First-principles data

Compound & Case & Theory & Remark & log10 of the net rate per site in s⁻¹ at 250 °C, ignoring competing reactions & log10 of the net rate per site in s⁻¹ at 400 °C, ignoring competing reactions & log10 of the net rate per site in s⁻¹ at 550 °C, ignoring competing reactions \\
\hline
amorphous SiO2 with 4.1 OH per nm² & reaction O-H* + MoO2Cl2 → O-MoO2Cl* + HCl at a full inhibitor layer of (dimethylamino)trimethylsilane (bound by SiMe3(NMe2) + H* → SiC3H9* + C2H7N; 2.8 per nm²), less one molecule per cell,, 1.45 nm² cell, gas at 10 Pa & transition-state theory on r²SCAN+rVV10 & not checked against measurements; one patch of a glass that a learned potential made; the slab has a lower form; with estimated vibrations & -2.7 & -2.1 & -1.7 \\